{"compound": "Cu₂Co₅", "space_group": "Immm", "method": "DFT-r2SCAN", "lattice parameter a [Å]": 2.471, "cell parameter along the b axis [Å]": 3.590, "c [Å]": 17.34, "density ρ [g/cm^3]": 9.104, "mean nearest-neighbor separation [Å]": 2.459, "minimum interatomic distance [Å]": 2.441}
{"compound": "Ti7TaC4", "space_group": "R3m", "system": "neutral N interstitial, 24-atom cell", "method": "TM", "density of electronic states g(E) within roughly 0.4 eV on either side of the Fermi level [states/eV per atom]": 0.492}